{"formula": "a-InGaZnO₄ model prepared by cooling at 3 K/ps", "case": "O atom (bonded to 1 In, 2 Ga and 1 Zn; 3.11 Å from the defect) at an O vacancy (charge 0; the missing O was bonded to 2 In and 1 Ga; nearest metals Ga at 1.5 Å, In at 1.8 Å, In at 2.4 Å, Zn at 3.2 Å and Zn at 3.2 Å)", "xc": "r2SCAN", "remark": "not checked against measurements; a learned potential made the glass; with the core hole its sign may differ", "initial-state ΔBE(O 1s) vs. the O mean in the defect-free film [eV]": 0.71, "initial-state O 1s core-level binding energy shift relative to the same atom in the defect-free structure [eV]": -0.15}